Simulation summary

Formula; Case; Theory; Remark; Principal ²⁹Si hyperfine value (smallest in size) [MHz]; Principal ²⁹Si hyperfine value (middle in size) [MHz]; Principal ²⁹Si hyperfine value (largest in size) [MHz]
Si; Te–Sn defect pair (TeSi–SnSi), charge +1, spin 1/2, about C3v symmetry, nucleus: Si with 4 Si at 2.35 to 2.36 Å, 4.47 Å from the atom with the most spin, mean of 3 alike; hybrid DFT (HSE06); "probably depends on the cell's size; the isotropic part lacks core polarization"; -16.9; -17.1; -17.2
α-quartz SiO2; Sn–Mg defect pair (SnSi–MgSi), charge -1, spin 1/2, about C1 symmetry, nucleus: Si with 4 O at 1.60 to 1.62 Å, 4.62 Å from the atom with the most spin; hybrid DFT (HSE06); "HSE06, which gave the structure, may spread the hole too far; the isotropic part lacks core polarization"; 0.79; 1.01; 1.03
β-SiC; Al–Al defect pair (AlSi–AlSi), 3C polytype, charge -1, spin 1/2, about C2v symmetry, nucleus: Si with 4 C at 1.87 to 1.90 Å, 4.78 Å from the atom with the most spin, mean of 2 alike; hybrid DFT (HSE06); the isotropic part lacks core polarization; -0.56; 5.09; 5.69